H-terminated Si(100)-(2×1) (one H per dimer atom), band of the C-H stretch of CH bonded to two C and Si (one mode per cell) at the reacting site after the step Si-H* + CoCp2 → Si-C5H5* + CoH(C5H5), A_cell = 1.2 nm² by DFT-PBEsol (remark: the product may have lower forms) → mean length of the stretching bonds 1.106 Å
SiO2(101) (α-cristobalite, 4.9 single silanols/nm²), band of the antisymmetric Mo-Cl stretch of Cl bonded to Mo (one mode per cell) at the reacting site before the step O-MoCl4* + H2S → O-MoCl3(SH)* + HCl (earlier: MoCl5 binds at O-H and loses Cl as HCl), A_cell = 1.6 nm² by DFT-PBEsol → mean length of the stretching bonds 2.236 Å